Simulation summary

With r²SCAN, we obtain for NbTa7C4 in No. 6 an enthalpy of formation of -0.71 eV atom⁻¹.

With PET-OMat-S (machine-learned potential), we obtain for ZrWV2C4 in C2/m a lowest zone-center optical phonon frequency (negative if imaginary) of 61.16 cm^-1.

With HSEsol, we obtain for Sn3Zn3Se5Te in No. 12 a theoretical band gap of 0.00 eV.

Calculations on K2TaBr6 in Fm-3m with PBEsol (remark: without LO-TO splitting) yield a highest phonon wavenumber at q = 0 (without LO–TO splitting) of 215 cm^-1.

Calculations on SnAuCo in No. 139 (6 GPa) with PBEsol yield an average volume per atom of 16.1 Å3/atom.

With PBEsol, we obtain for Ta2Sn2O7 in No. 12 (+1% (001) biaxial strain) a theoretical band gap of 1.65 eV.

With PET-OMAD-S (machine-learned potential), we obtain for Ca2Ag5Al2 in P4/mmm an isotropic shear modulus μ (Hill approximation) of 13.04 GPa, an isotropic Young's modulus in the Voigt–Reuss–Hill (VRH) scheme of 36.66 GPa, an elastic stiffness coefficient c11 of 87.37 GPa, an elastic stiffness coefficient c12 of 41.22 GPa, an elastic stiffness coefficient c13 of 64.08 GPa and an elastic stiffness coefficient c33 of 78.89 GPa.

With HSE06, we obtain for antifluorite Mg2C (uniaxially strained by -2% along [111]) a theoretical band gap of 1.35 eV.